| crystal | space group | method | remark | highest zone-center phonon frequency [cm-1] |
|---|---|---|---|---|
| NaCl-type yttrium monosulfide | - | r²SCAN | without LO-TO splitting | 291 |
| Hf1 N2 Ta1 | No. 187 | GGA-PBEsol | without LO-TO splitting | 660 |